[LDA] tetragonal Mg₂La₂Sb₂As (I4/mmm): formation energy = -0.80 eV/atom